| formula | space group | system | method | remark | highest zone-center phonon [cm-1] |
|---|---|---|---|---|---|
| copper aluminum telluride (CuAlTe2) | P3m1 | -3% biaxial strain in the (0001) plane, other dimensions held | DFT-PBE | without LO-TO splitting | 370 |
| marcasite-type RuAs2 | Pnnm | - | RPBE | without LO-TO splitting | 287 |
| Al2PSb | R3m | -2% biaxial strain in the (0001) plane | DFT-PBEsol | without LO-TO splitting | 421 |
| HfWSiGeO8 | Imm2 | - | SevenNet-0 (machine-learned potential) | without LO-TO splitting | 797 |
| indium tin telluride (InSnTe2) | P4/mmm | +1% biaxial strain in the (001) plane | DFT-r2SCAN | without LO-TO splitting | 100 |
| intermetallic TiRu2Al | P4/mmm | +3% uniaxial strain along [001] | DFT-PBE | without LO-TO splitting | 323 |
| WSiC2 | P-4m2 | - | MACE-MPA-0 (machine-learned potential) | without LO-TO splitting | 698 |
| ZrTiN2 | P4/mmm | - | MACE-MPA-0 (machine-learned potential) | without LO-TO splitting | 510 |
| In6MoO12 | R-3 | - | PET-OMAD-S (machine-learned potential) | without LO-TO splitting | 764 |
| cubic Laves phase HfNi2 | - | - | DFT-PBE | without LO-TO splitting | 342 |
| Mg6Zn2CN | P4/mmm | - | DFT-PBE | without LO-TO splitting | 584 |
| HfGeO4 | Cmmm | -3% biaxial strain in the (001) plane | SevenNet-l3i5 (machine-learned potential) | without LO-TO splitting | 826 |